{"compound": "Cu3AsSe3S", "space_group": "R3m, #160", "method": "r²SCAN+D4", "formation energy [eV/atom]": -0.2}
{"compound": "Cd2Zn2Se3Te", "space_group": "Pm, #6", "method": "DFT-HSE06", "formation energy [eV/atom]": -0.7}
{"compound": "CsLuS2", "space_group": "P63/mmc", "method": "DFT-r2SCAN", "formation energy [eV/atom]": -2.1}
{"compound": "ScSb3SeTe5", "space_group": "Pm", "method": "HSE06+D3(BJ)", "formation energy [eV/atom]": -0.5}
{"compound": "Al2Co5La", "space_group": "I4/mmm, #139", "method": "PET-OMat-S (machine-learned potential)", "formation energy [eV/atom]": -0.1}
{"compound": "Al6PtBa", "space_group": "P4/mmm, #123", "method": "rSCAN", "formation energy [eV/atom]": -0.5}
{"compound": "In5N4P", "space_group": "R3m", "method": "r²SCAN+D4", "formation energy [eV/atom]": -0.1}
{"compound": "Ni6ZrSi4", "space_group": "P-6m2, #187", "method": "DFT-HSE06", "formation energy [eV/atom]": -0.7}